Computed values

r2SCAN meta-GGA run on MnHfF6 (R-3), (10-10) surface, 8.3-Å-thick slab finished: surface energy = 0.68 J/m²
r²SCAN+SOC run on Cs2SnCl3Br (I4mm), (100) surface, 5.5 Å film (remark: doubtful: it includes the strain energy of another functional's geometry) finished: surface energy = 0.09 J/m²